First-principles data

When a Cl atom (bonded to Ti; one of 4 alike) of intact adsorbed TiCl4 on AlN(10-10) surface with every topmost Al capped by one OH and every topmost N by one H (adsorbate coverage of 1.08 per nm²) is calculated with PBEsol ΔSCF on r²SCAN+rVV10 geometries (remark: its lab check passed, but had no case like this; the surface is metastable, as it has a lower form), the Cl 2p3/2 binding energy (referenced to the vacuum level of the adsorbate-free surface, calibrated to one measured line) is 203.00 eV.